HfSnSe<sub>3</sub>Te (No. 156) by optB88-vdW → mean density of states in a window of roughly ±0.2 eV centred on E<sub>F</sub> 0.116 states/eV per atom, G<sub>H</sub> 17.53 GPa, aggregate Young's modulus Y (VRH) 44.36 GPa, elastic stiffness constant C<sub>11</sub> 93.94 GPa, elastic stiffness constant C<sub>12</sub> 26.16 GPa, elastic stiffness constant C<sub>13</sub> 12.72 GPa
SrLaN<sub>4</sub> (No. 5) by DFT-HSE06 → mean density of states in a window of roughly ±0.2 eV centred on E<sub>F</sub> 0.370 states/eV per atom
Cd<sub>2</sub>Zr<sub>2</sub>Zn (No. 139), on the lattice of Mg2Zr2Zn by DFT-PBEsol → mean density of states in a window of roughly ±0.2 eV centred on E<sub>F</sub> 0.730 states/eV per atom, Drude plasma energy ħω_p averaged over directions 4.384 eV, in-plane Drude plasma frequency 5.032 eV, intraband plasma energy for polarisation parallel to the c axis 2.647 eV, ρ × λ (directional average) 13.98 10⁻¹⁶ Ω m², ab-plane ρ × λ 10.37 10⁻¹⁶ Ω m²
Zn3CoN (P4/mmm), -2% uniaxial strain along [001] by DFT (LDA) → mean density of states in a window of roughly ±0.2 eV centred on E<sub>F</sub> 0.496 states/eV per atom, spin polarization ratio near the Fermi energy 0.35 %, largest atomic spin magnetic moment 0.199 μB
Mo6PtAg (Pm-3) by DFT-r2SCAN → mean density of states in a window of roughly ±0.2 eV centred on E<sub>F</sub> 0.870 states/eV per atom
Sc<sub>3</sub>Zn<sub>2</sub>Ga (No. 123) by vdW-DF2 → mean density of states in a window of roughly ±0.2 eV centred on E<sub>F</sub> 0.884 states/eV per atom
VZn<sub>3</sub> (No. 194) by LDA+SOC → mean density of states in a window of roughly ±0.2 eV centred on E<sub>F</sub> 0.677 states/eV per atom, largest atomic spin magnetic moment 0.619 μB, maximum absolute m<sub>orb</sub> over all atomic sites 0.007 μB
TaNiSi (F-43m), at 15 GPa by WC → mean density of states in a window of roughly ±0.2 eV centred on E<sub>F</sub> 0.698 states/eV per atom, average electron speed at the Fermi level 3.999 10⁵ m/s
LaAuZn2Al (Imm2) by OFR2 → mean density of states in a window of roughly ±0.2 eV centred on E<sub>F</sub> 0.583 states/eV per atom
Ta<sub>2</sub>GaC MAX phase (No. 194) by DFT-r2SCAN → mean density of states in a window of roughly ±0.2 eV centred on E<sub>F</sub> 0.358 states/eV per atom, total-energy difference E − E_R3m 2.11 meV atom⁻¹
ScMnPb (No. 194) by PBEsol+SOC → mean density of states in a window of roughly ±0.2 eV centred on E<sub>F</sub> 1.027 states/eV per atom, largest atomic spin magnetic moment 3.318 μB, maximum absolute m<sub>orb</sub> over all atomic sites 0.046 μB
VHfTaC<sub>3</sub> (No. 44) by DFT-HSE06 → mean density of states in a window of roughly ±0.2 eV centred on E<sub>F</sub> 0.296 states/eV per atom